Q: What does ωB97M-V//r2SCAN+rVV10 with a CCSD(T) cluster correction give for the reaction O-H* + Si(nPr)(OMe)3 → O-Si(OMe)3* + C3H8 (first ligand exchange) on amorphous SiO₂ with 4.1 OH/nm² (surface cell area 1.45 nm²) (remark: r2SCAN+rVV10 missed its lab check on barriers; one patch of a glass that a learned potential made)?
A: The activation barrier from the adsorbed state is 2.40 eV, the TS energy vs. separated reactants is 0.94 eV, the reverse barrier from the adsorbed products is 3.50 eV and the energetic span δE, max(E_j − E_i) with state j after state i, desorption included is 2.40 eV.

Q: What does HSE06-D3(BJ)//r2SCAN+rVV10 with a ωB97M-V cluster correction give for the etch step (*Si)SiF3 → *SiF + SiF2(g) (SiF2 leaving; once the site has reacted with 2 HF) on Si(111) capped by a monolayer of H, one on each topmost Si (surface unit cell of 1.15 nm²) (remark: r2SCAN+rVV10 missed its lab check on barriers)?
A: The energy barrier is 2.35 eV and the reverse barrier from the adsorbed products is 0.95 eV.

Task: estimate the rev-vdW-DF2//r2SCAN+rVV10 result for the reaction EtOH → OEt* + H* (by O-H scission, opening one of the surface's Si-N bonds; EtOH = ethanol) on a-Si₃N₄ surface bearing 4.3 NH₂ groups and 4.3 NH groups per nm² (1.16 nm² surface unit cell) (remark: r2SCAN+rVV10 missed its lab check on barriers; its edge-sharing tetrahedra may be unusually reactive; one patch of a glass that a learned potential made; the slab has a lower form).
Answer: E_a from the adsorbed state 1.23 eV and apparent activation energy relative to the separated reactants 0.42 eV

Task: estimate the HSE06-D3(BJ)//r2SCAN+rVV10 result for the reaction GeH2* → Ge* + H2(g) (elimination from an adsorbed fragment; the group's H leaves with one of its own H atoms) bridging neighbouring atoms of two dimers in one row (Ge and Ge) on Ge monolayer on Si(001)-(2×1), bare except at the reaction site (surface cell area 2.36 nm²) (remark: not checked against measurements; other bonds change too; the surface rearranged as it relaxed).
Answer: activation energy E_a 1.19 eV and reverse barrier from the adsorbed products 0.98 eV